DFT results

Within rev-vdW-DF2, the reaction TaI5* + Si* → TaI4* + SiI* on Si-terminated TaSi2(10-12) (remark: a lower path, on which other bonds change too, may exist; the barrier may be far too high, as the path may not begin at the reactant's lowest pose) is found to have a Ta-I bond length in the transition state (breaking bond) of 4.80 Å, an I-Si separation at the saddle point for the nascent bond of 2.63 Å, a TS imaginary mode frequency with a frozen slab (absolute value) of 22 cm^-1, a net Bader charge on the adsorbate in the activated complex of -0.49 e and a ZPE(TS) − ZPE(reactant state) of -0.01 eV.
Within rev-vdW-DF2, the reaction TaNI* → TaN* + I* on N-terminated ε-TaN(10-11) is found to have a Ta-I bond length in the transition state (breaking bond) of 3.04 Å, a TS imaginary mode frequency with a frozen slab (absolute value) of 9 cm^-1, a net Bader charge on the adsorbate in the activated complex of -0.94 e and a ZPE(TS) − ZPE(reactant state) of -0.01 eV.
the conversion of adsorbed Al(CH3)2 and adsorbed TaI5 into adsorbed Al(CH3)2I and adsorbed TaI4 on Al-terminated Al3Ta(110) was studied in rev-vdW-DF2 (remark: further bonds break past the saddle), where its Ta-I bond length in the transition state (breaking bond) equals 3.55 Å, its Al-I separation at the saddle point for the nascent bond equals 2.97 Å, its TS imaginary mode frequency with a frozen slab (absolute value) equals 54 cm^-1, its net Bader charge on the adsorbate in the activated complex equals -2.16 e and its ZPE(TS) − ZPE(reactant state) equals 0.00 eV.